Computed values

| compound | symmetry | case | method | remark | density of electronic states g(E) within roughly 0.2 eV on either side of the Fermi level [states/eV per atom] |
|---|---|---|---|---|---|
| rhombohedral AuBi<sub>2</sub>Sb (10-10) surface | R-3m | 3.7 Å film | DFT (LDA) | doubtful | 0.430 |
| tetragonal Ge<sub>2</sub>MoSi<sub>2</sub>W (110) surface | P4/mmm | 9.2 Å film | DFT-HSE06 | - | 0.400 |
| NiAl2 | Immm | (100) surface, 4.7 Å film | vdW-DF-cx | - | 0.376 |
| tetragonal MoNbTiZn (110) surface | P4mm | 4.6 Å film | DFT-r2SCAN | - | 0.928 |